DFT results

eta-Ti3N2 (R-3m), pressurized to 20 GPa | GFN1-xTB (tight binding) (remark: without LO-TO splitting) | highest zone-center phonon frequency 475 cm-1